Simulation summary

Task: estimate the DFT-PBEsol result for trigonal Mg2SnZn9O12 in P31m, No. 157.
Answer: formation energy -1.63 eV per atom

Q: What does DFT (LDA) give for a two-dimensional (2D) nanosheet of Sn4PbGe3Se8?
A: The formation energy is -0.24 eV per atom.

Task: estimate the DFT (LDA) result for monoclinic ordered GeS0.5Se0.5 in P21/m, No. 11 (remark: doubtful: it includes the strain energy of another functional's geometry).
Answer: formation energy -0.28 eV per atom

Q: What does r²SCAN+D4 give for Bi2Te3-type indium sesquitelluride?
A: The formation energy is -0.37 eV per atom.
In experiments on In2Te3 (F-43m), the formation enthalpy is -47.4 kcal/mol (298 K, combustion calorimetry).

Q: What does DFT (r2SCAN) give for W3MoO8 in Imm2 (remark: doubtful: it includes the strain energy of another functional's geometry)?
A: The formation energy is -2.05 eV per atom.

Q: What does DFT-PBEsol give for orthorhombic FeCo2Sn3 in Pmma, No. 51 (remark: doubtful: it includes the strain energy of another functional's geometry)?
A: The formation energy is -0.11 eV per atom.

Q: What does DFT (LDA) give for Cu2AgTaS2Te2 in P2?
A: The formation energy is -0.42 eV per atom.

Q: What does MACE-MPA-0 (machine-learned potential) give for orthorhombic K4Sb2O5 in Amm2, No. 38?
A: The formation energy is -1.58 eV per atom.

Task: estimate the vdW-DF-cx result for rhombohedral SnBiSbSe4 in R3m, No. 160 (remark: doubtful: it includes the strain energy of another functional's geometry).
Answer: formation energy -0.41 eV per atom

Q: What does DFT (LDA) give for tetragonal ordered Ge0.75Si0.25 in P-4m2, No. 115 (remark: doubtful: it includes the strain energy of another functional's geometry)?
A: The formation energy is 0.01 eV per atom.

Q: What does MACE-MPA-0 (machine-learned potential) give for orthorhombic ordered ZnS0.75Te0.25 in Amm2, No. 38?
A: The formation energy is -0.67 eV per atom.

Q: What does MACE-MPA-0+D3(BJ) (machine-learned potential) give for rhombohedral lutetium(III) oxide in R-3c, No. 167?
A: The formation energy is -3.92 eV per atom.
Experiment gives Lu2O3 (Ia-3) a formation enthalpy of -1878.2 kJ/mol (298.15 K).

Task: estimate the DFT-PBEsol result for triclinic ordered K2Zn1.5Cd0.5O3 in P1, No. 1.
Answer: formation energy -1.36 eV per atom

Task: estimate the DFT-PBEsol result for Cd12S10TeSe in P1.
Answer: formation energy -0.59 eV per atom

Q: What does PET-MAD-S 1.6 (machine-learned potential) give for orthorhombic BaAg2TiSe4 in I222, No. 23?
A: The formation energy is -1.15 eV per atom.

Q: What does DFT-PBEsol give for Lu3Pt2NiBi3 in Imm2?
A: The formation energy is -0.91 eV per atom.